Simulation summary

Crystal; Theory; Remark; Activation barrier from the separately adsorbed reactants [eV]
the reaction Ru(CH2CHCHCH2)* + O* → Ru* + CH2CHCHCH2O* on Ru(10-15); optB88-vdW//rev-vdW-DF2; "the same calculation in rev-vdW-DF2 missed its lab check; an earlier saddle may be higher"; 2.29
NH(a) + O(a) → OH(a) + N(a) on Mo(111); rev-vdW-DF2; this method missed its lab check; 0.59